Computed values

AsNi8Sn4Te7(0001) surface (space group P6_3mc) by the study of adsorption in HSE06+D4 (starting from r²SCAN's structures) => adsorption energy E_ads of COOH calculated using HSE06 with the D4 dispersion correction -0.94 eV, adsorption energy E_ads of HCOO calculated using HSE06 with the D4 dispersion correction -1.02 eV, adsorption energy of COOH relative to that of HCOO at the HSE06-D4 level 0.08 eV
ReAu5Bi3Sb9 (space group P-3), (10-11) surface by the study of adsorption in HSE06+D4 (starting from r²SCAN's structures) => adsorption energy E_ads of COOH calculated using HSE06 with the D4 dispersion correction -1.05 eV, adsorption energy E_ads of HCOO calculated using HSE06 with the D4 dispersion correction -1.06 eV, adsorption energy of COOH relative to that of HCOO at the HSE06-D4 level 0.02 eV
Hf4AsTe7 (space group P3m1), (0001) surface by the study of adsorption in HSE06+D4 (starting from r²SCAN's structures) => adsorption energy E_ads of COOH calculated using HSE06 with the D4 dispersion correction -0.83 eV, adsorption energy E_ads of HCOO calculated using HSE06 with the D4 dispersion correction -0.51 eV, adsorption energy of COOH relative to that of HCOO at the HSE06-D4 level -0.32 eV